Crystal, Symmetry, Case, Functional, Remark, Result, expt.
Y3Ga5O4, C2, -, TM, doubtful: it includes the strain energy of another functional's geometry, E_f -1.62 eV per atom, -
Zn2MgSeTe2, P3m1, +3.6% uniaxial strain along [0001], revTPSS, -, "strain energy per atom 6.881 meV per atom; σ (uniaxial, tension positive) 2.549 GPa", -
Pt2P3N, P21, -1.5% uniaxial strain along [010], MACE-MPA-0 (machine-learned potential), -, volume 14.4 Å³ per atom, -
AlW2, I4/mcm, on the lattice of Nb2Al, DFT-r2SCAN, -, "average DOS within approximately ±0.2 eV of the Fermi level 0.629 states/eV per atom; Drude plasma energy ħω_p averaged over directions 3.765 eV; ħω_p,ab 3.241 eV; Drude plasma frequency for light polarized along c 4.640 eV; orientation-averaged ρλ product 14.71 10⁻¹⁶ Ω m²; basal-plane ρλ 19.03 10⁻¹⁶ Ω m²", -
Ta4N3, I4/mmm, -, DFT-r2SCAN, -, average DOS within approximately ±0.2 eV of the Fermi level 0.273 states/eV per atom, -
CdNi4Sc, F-43m, -, SCAN, -, volume 13.0 Å³ per atom, -
CrK2OCl5, Cm, -, revM11, -, maximum atom-resolved spin moment 1.742 Bohr magnetons, -
TaScLu5O12, P1, -, DFT-PBEsol, -, shear sound speed (polycrystalline) 2.797 km s⁻¹; Debye temperature from elastic constants 402.9 K, -
Cs2MgSnTe4, I-42m, -, rMS-RPBEl, -, E_f -0.81 eV per atom, -
In2GaAsSb2, P3m1, +1.5% biaxial strain in the (0001) plane, DFT-PBEsol, -, volume 31.1 Å³ per atom, -
NiPtHf2Ge2, R3m, -, CAM-B3LYP, without LO-TO splitting, highest Γ-point phonon frequency 249 cm^-1, -
SnPbNa2Cl6, R3, -, DFT (LDA), -, E_f -1.52 eV per atom, -
ZnMg2O3, I4/mmm, +0.8% uniaxial strain along [001], DFT-r2SCAN, -, volume 9.5 Å³ per atom, -
NbTa3As4P4, P1, -, PET-MAD-S 1.6 (machine-learned potential), -, incompressibility 133 GPa, -
CsCl-type SrO, -, -, DFT-PBEsol, -, theoretical electronic band gap 2.72 eV, SrO (Fm-3m): band gap = 5.77 eV
PdTeSe4, C2/m, -, DFT (LDA), doubtful: it includes the strain energy of another functional's geometry, E_f -0.06 eV per atom, -